Calculated properties

formula	symmetry	method	result
MgNbRuGa	F-43m	r²SCAN	avg. Bader vol. (Mg) 5.1 Å^3; avg. Bader vol. (Nb) 16.5 Å^3; avg. Bader vol. (Ru) 22.5 Å^3; avg. Bader vol. (Ga) 17.2 Å^3
orthorhombic UB2C	-	r²SCAN	avg. Bader vol. (U) 17.4 Å^3; avg. Bader vol. (B) 7.6 Å^3; avg. Bader vol. (C) 11.7 Å^3